Crystal & Symmetry & System & Method & Remark & Result \\
\hline
ordered Hf₀.₅Ti₀.₅VO₄ & Cmm2 & - & hybrid DFT (HSE06) & - & largest local magnetic moment (spin contribution) 1.026 Bohr magnetons \\
Na2MnCl4 & Pbam & spins alternating (010) planes & RPBE & - & largest local magnetic moment (spin contribution) 4.692 Bohr magnetons; E − E_FM (FM-initialized reference) -0.43 meV per Mn atom \\
Ni₃LiNa₂O₆ & P1̄ & - & hybrid DFT (HSE06) & - & largest local magnetic moment (spin contribution) 0.883 Bohr magnetons \\
Mn₃MgF₈ & Immm & - & DFT (PBE) & - & largest local magnetic moment (spin contribution) 4.564 Bohr magnetons \\
Ni₈Ta₉Ti₁₃ & R3m & - & DFT (PBE) & - & largest local magnetic moment (spin contribution) 0.000 Bohr magnetons \\
FeSbO₄ & F222 & biaxially strained by +2.4% in the (100) plane & hybrid DFT (HSE06) & - & largest local magnetic moment (spin contribution) 4.013 Bohr magnetons \\
MoHfS₄ & - & 2D slab & DFT (PBEsol) & doubtful & largest local magnetic moment (spin contribution) 0.000 Bohr magnetons \\
ZrFe₂BaO₆ & R3 & - & DFT (LDA) & - & largest local magnetic moment (spin contribution) 3.618 Bohr magnetons \\
Li2CoGeO4 & P2/m & - & SCAN & - & largest local magnetic moment (spin contribution) 2.636 Bohr magnetons \\
AlFe₂BiO₆ & R3 & - & mBJ & - & largest local magnetic moment (spin contribution) 4.039 Bohr magnetons \\
VNb & Pm3̄m & - & DFT (LDA) & doubtful & largest local magnetic moment (spin contribution) 0.000 Bohr magnetons \\
MgRuO3 & R-3 & - & DFT (PBE) & doubtful & largest local magnetic moment (spin contribution) 1.514 Bohr magnetons \\
NiCu₄F₇ & F4̄3m & - & PBE+U & - & largest local magnetic moment (spin contribution) 1.830 Bohr magnetons \\
SnPb₂Mn₂O₈ & C2 & - & DFT (r2SCAN) & - & largest local magnetic moment (spin contribution) 1.800 Bohr magnetons \\
TiCdPr₂O₆ & Fm3̄m & - & DFT (PBEsol) & - & largest local magnetic moment (spin contribution) 2.021 Bohr magnetons \\
CuNi & Fdd2 & - & DFT (PBE) & - & largest local magnetic moment (spin contribution) 0.224 Bohr magnetons \\